wet-etch reaction in which NH3 in water breaks the Si-Si bond of silicon modeled as a Si(SiH3)2(OH)-SiH3 cluster, explicit solvation by 3 extra waters, 1 molar etchant, direct channel, not via an adduct
functional: ωB97M-V/C-PCM//B3LYP-D4
remark: this method missed its lab check
Gibbs free energy barrier at 25 °C (largest rise from the reactants or any preceding minimum): 121.4 kJ/mol
base-10 logarithm of the per-bond Eyring rate in s⁻¹ at 25 °C and an etchant concentration of 1 mol L⁻¹: -8.5

Si-O bond-breaking step in wet etching of low-k SiCOH (modeled by the Si(CH3)3-OSiH3 cluster) by aqueous NH2O⁻, extra explicit waters: 3, etchant: 1 M, mechanism: associative
functional: r²SCAN-D4/SMD//B3LYP-D4
remark: this method missed its lab check
Gibbs free energy barrier at 25 °C (largest rise from the reactants or any preceding minimum): 59.9 kJ/mol
base-10 logarithm of the per-bond Eyring rate in s⁻¹ at 25 °C and an etchant concentration of 1 mol L⁻¹: 2.3

breaking of the Sn-O bond in a cluster model of SnO2, Sn(OH)3-OSn(OH)3, on reaction with F⁻ in the aqueous phase, with 3 more explicit water molecules and 1 mol dm⁻³ etchant, entering group attaches to the metal first, not the most favourable route found
functional: r²SCAN-D4/SMD//B3LYP-D4
remark: this method missed its lab check; the metal has fewer neighbors than in many solids, so may react far more easily than its film; the metal may hold too few waters; ωB97M-V's barriers on metals are below measured ones; forms with a further bridge, which can be much lower, were left out
Gibbs free energy barrier at 25 °C (largest rise from the reactants or any preceding minimum): 48.0 kJ/mol

the aqueous cleavage of the Y-O bond of YCl2(H2O)-OY(OH)2(H2O) (a cluster model of Y2O3) by HF, 3 further explicit waters, etchant at 1 mol/L, an alternative to the lowest path found, a path on which the metal first binds the new group
functional: ωB97M-V/C-PCM//B3LYP-D4
remark: this method missed its lab check; the metal has fewer neighbors than in many solids, so may react far more easily than its film; the metal may hold too few waters; ωB97M-V's barriers on metals are below measured ones; forms with a further bridge, which can be much lower, were left out
Gibbs free energy barrier at 25 °C (largest rise from the reactants or any preceding minimum): 69.7 kJ/mol

the aqueous cleavage of the B-O bond of B(OH)2-OSi(OH)3 (a cluster model of borosilicate glass) by HF2⁻, 3 further explicit waters, etchant at 1 mol/L, an alternative to the lowest path found, associative path
functional: DLPNO-CCSD(T)/CBS//B3LYP-D4 plus ωB97M-V/SMD solvation
remark: this method missed its lab check
Gibbs free energy barrier at 25 °C (largest rise from the reactants or any preceding minimum): 46.2 kJ/mol

the aqueous cleavage of the Si-O bond of Si(OSiH3)2(NH2)-OSiH3 (a cluster model of silicon oxynitride) by HF2⁻, 3 further explicit waters, etchant at 1 mol/L, an alternative to the lowest path found, associative path
functional: ωB97M-V/SMD//B3LYP-D4
remark: this method missed its lab check
Gibbs free energy barrier at 25 °C (largest rise from the reactants or any preceding minimum): 75.8 kJ/mol

the aqueous cleavage of the Si-O bond of Si(OSiH3)2F-OSiH3 (a cluster model of SiO2) by NH3, 3 further explicit waters, etchant at 1 mol/L, associative path
functional: ωB97M-V/SMD//B3LYP-D4
remark: this method missed its lab check
Gibbs free energy barrier at 25 °C (largest rise from the reactants or any preceding minimum): 78.5 kJ/mol
base-10 logarithm of the per-bond Eyring rate in s⁻¹ at 25 °C and an etchant concentration of 1 mol L⁻¹: -1.0
log10 k_Eyring (second order, per bond, k in L mol⁻¹ s⁻¹, dilute limit, 25 °C): -1.0

Si-O hydrolysis of SiF3-OSi(NH2)3 (SiON cluster model) by H2O(l), alternative associative route rather than the lowest found, in neat water with 3 additional explicit waters
functional: ωB97M-V/C-PCM//B3LYP-D4
remark: this method missed its lab check
Gibbs free energy barrier at 25 °C (largest rise from the reactants or any preceding minimum): 61.8 kJ/mol

HF-promoted cleavage of the Si–F bond by H2O in aqueous Si(OSiH3)(OH)2–F (a model cluster for fluorinated SiO2), explicit solvation by 3 further H2O, 1 mol dm⁻³ etchant, associative mechanism as an alternative to the lowest route found
functional: DLPNO-CCSD(T)/CBS//B3LYP-D4 plus ωB97M-V/SMD solvation
remark: this method missed its lab check
Gibbs free energy barrier at 25 °C (largest rise from the reactants or any preceding minimum): 96.2 kJ/mol

reaction of the SiO2 model cluster Si(OH)2F-OSi(OH)3 with two molecules of HF in water that breaks the Si–O bond, 3 extra explicit H2O, [preassociated etchant] = 1 M, associative mechanism
functional: ωB97M-V/SMD//B3LYP-D4
remark: this method missed its lab check
Gibbs free energy barrier at 25 °C (largest rise from the reactants or any preceding minimum): 42.4 kJ/mol
common logarithm of the transition-state theory (TST) rate per bond per second with 1 molar pre-associated etchant at 25 °C: 5.4

aqueous cleavage of the Hf-N bond of Hf(NH2)3-NHHf(NH2)3 (a cluster model of a nitrogen-rich nitride of Hf) by H3PO4, with 3 more explicit water molecules and 1 mol dm⁻³ etchant, entering group attaches to the metal first, not the most favourable route found
functional: r²SCAN-D4/SMD//B3LYP-D4
remark: this method missed its lab check; the metal has fewer neighbors than in many solids, so may react far more easily than its film; the metal may hold too few waters; ωB97M-V's barriers on metals are below measured ones; forms with a further bridge, which can be much lower, were left out
Gibbs free energy barrier at 25 °C (largest rise from the reactants or any preceding minimum): 84.3 kJ/mol

the aqueous cleavage of the Ge-O bond of GeF3-OSiH3 (a cluster model of SiGe's oxide) by HF with H3O⁺, 3 further explicit waters, etchant at 1 mol/L, its parts already together, associative path
functional: r²SCAN-D4/SMD//B3LYP-D4
remark: this method missed its lab check; rough, as its top isn't a saddle
Gibbs free energy barrier at 25 °C (largest rise from the reactants or any preceding minimum): 40.0 kJ/mol
common logarithm of the transition-state theory (TST) rate per bond per second with 1 molar pre-associated etchant at 25 °C: 5.8